First-principles data

Task: estimate the LDA result for SnGeS2 (space group Cm).
Answer: atomic volume 21.0 Å³/atom

Task: estimate the PBE+U result for a N_O center (site 2 of 6) in Hf2ZrTiO8 (space group Pmm2) (1/16 substitution).
Answer: total magnetic moment per cell 1 μ_B and largest local spin magnetic moment μ_spin 0.575 μ_B

Q: What does LDA give for Ti3Si3N8 (space group P-6)?
A: The calculated maximum gap around the Fermi energy is 1.849 eV and the calculated E_LUMO − E_HOMO is 1.849 eV.

Q: What does EAM (force field) give for W3Mo (space group R-3m)?
A: The atomic volume is 15.9 Å³/atom.

Q: What does SCAN give for WSiC2 (space group P3m1) (remark: doubtful: it includes the strain energy of another functional's geometry)?
A: The enthalpy of formation is 0.23 eV per atom.

Q: What does r²SCAN give for a neutral V_P center (next to 1 P) in WMoP3As (space group Cm) (36-atom supercell)?
A: The D(E) averaged from about 0.4 eV below to about 0.4 eV above E_F is 0.309 states/eV per atom.

Q: What does PBE+D3 give for SnGe (space group F-43m) (remark: doubtful)?
A: The D(E) averaged from about 0.2 eV below to about 0.2 eV above E_F is 0.038 states/eV per atom.

Q: What does PBE give for the (001) surface of ZrGeO4 (space group I41/a) (10.5 Å film)?
A: The calculated smallest valence-to-conduction band gap at the same k-point is 3.904 eV.

Q: What does PBEsol+U give for CrOCl (space group Pmmn)?
A: The largest local spin magnetic moment μ_spin is 3.011 μ_B.

Q: What does r2SCAN+D3(BJ) give for Sn5ZnO6 (space group Pm)?
A: The electron effective mass m* is 0.43 m0.

Q: What does LDA give for the (11-20) facet of millerite (NiS) (thickness t = 18.8 Å)?
A: The surface formation energy is 1.04 J/m^2.

Task: estimate the PBEsol result for a La_Zr center in HfZrO4 (space group Pc) (1/4 substitution).
Answer: substitutional energy 3.47 eV